When Ir(111), with a quarter layer of O in fcc hollows (2×2), after adsorbing 7.9 Cl per nm² (1.02 nm² surface cell) is calculated with rev-vdW-DF2//r²SCAN+rVV10 (remark: r2SCAN+rVV10 missed its lab check on level shifts), the work function Φ is 6.06 eV and the change in work function from the unmodified surface is 0.22 eV.